Simulation summary

According to DFT-r2SCAN, sulfur substituted into the Σ9 (221)[1-10] symmetric tilt grain boundary of fcc copper (one S per 0.39 nm² of grain boundary, 0 K tensile test along the boundary normal without Poisson contraction, 80-site bicrystal, smallest width 5.1 Å, boundary separation 12 Å, strain referenced to the pristine bicrystal length, tensile positive) (remark: not fully relaxed) has a tensile stress at 11.25% strain of 8.4 GPa, a tensile stress at 12% strain of 7.9 GPa and a tensile stress at 21% strain of 7.8 GPa.